Calculated properties

At the r2SCAN level, an orthorhombic Pd1 Rb2 S1 Se1(100) slab [Cmc2_1] (7.4 Å slab) shows a valence band maximum below the vacuum level of 2.8 eV.
At the HSE06 level, an orthorhombic Mg2 O3 Sr1(010) slab [Immm] (8.3 Å slab) shows a calculated energy band gap of 4.0 eV.
At the GLLB-SC level, trigonal Al4 As6 Ga1 In1 [P3m1] shows a calculated widest band gap in the vicinity of the Fermi level of 1.184 eV and a calculated HOMO-LUMO gap of 1.184 eV.
According to HSE06, a substitutional Pt impurity at the vanadium site in trigonal vanadium(IV) telluride [P-3m1] (1 of 9 replaced) has a N(E) within ~0.4 eV of EF of 0.320 states/eV per atom, a spin polarization near EF of 20.92 %, a net spin magnetic moment per cell of 11.65 μB and a largest atomic spin magnetic moment of 1.996 μB.
At the HSE06+D3 level, an atomically thin sheet of rhombohedral Ge1 I2 La2 [R-3m] (number of layers: 3) shows a calculated lowest direct band-gap energy E_dir of 0.822 eV.
At the r2SCAN level, trigonal Ga2 Mn2 Si1 [P-3m1] shows a cell volume per atom of 14 A^3/atom.
According to HSE06, monoclinic Bi1 Cs1 N1 [C2/m] has a N(E) within ~0.4 eV of EF of 0.458 states/eV per atom.
According to HSE12, rhombohedral Ba2 Cu1 Ir1 [R3m] has a N(E) within ~0.4 eV of EF of 0.490 states/eV per atom.
At the r2SCAN level, a substitutional Re impurity at the Co site in B2 cobalt monosilicide (1 of 16 replaced) shows a lattice constant a of 2.779 Å, an avg. dopant–NN distance (8 neighbors) of 2.459 Å and a ΔV/V (per-atom volumes) of 1.800 %.
According to MACE-MPA-0 (machine-learned potential), AgCd2AlO4 [I-42m] has a C44 of 33.14 GPa, a Voigt-Reuss-Hill Poisson ratio ν_VRH of 0.385, a polycrystalline longitudinal elastic wave velocity vl of 4.639 km s⁻¹, a transverse elastic wave velocity in the polycrystal of 2.004 km s⁻¹ and a Debye temperature (elastic) of 273.4 K.
According to PBEsol, monoclinic N1 Nb1 O3 Zr1 [P2_1] has a cell volume per atom of 11 A^3/atom.
According to r2SCAN, Hf4Pt4AlInSb2 [I-4] has a bulk elastic modulus of 152 GPa.
According to r2SCAN+D3(BJ), Cd substituting for Nb in NbS [P3m1] (1 in 18) has a substitution energy E_sub of 2.5 eV.
According to LDA, the (100) surface of Ni4GeSi [Pmn21] (3.7 Å film) (remark: doubtful: it includes the strain energy of another functional's geometry) has a surface energy per unit area of 2.4 J/m².
According to r2SCAN, monoclinic Al8 Hf3 Nb1 [Cm] has a N(E) within ~0.4 eV of EF of 0.386 states/eV per atom.
At the MACE-MPA-0 (machine-learned potential) level, Co2Cu3NiAl6 [Pm] shows a transverse elastic wave velocity in the polycrystal of 3.188 km s⁻¹ and a Debye temperature (elastic) of 460.2 K.